* low-density a-InGaZnO$_4$ (ρ = 5.53 g/cm³), O atom (bonded to 1 Ga and 2 Zn; 3.23 Å from the defect) at an O vacancy (charge +2; the missing O was bonded to 1 In, 1 Ga and 1 Zn; nearest metals Ga at 1.8 Å, Zn at 1.8 Å, In at 2.2 Å, Zn at 2.8 Å and Zn at 3.3 Å): r²SCAN (remark: such values missed their lab check; a learned potential made the glass) C_Q (e²qQ/h) of ¹⁷O 4.54 MHz, EFG asymmetry parameter η 0.70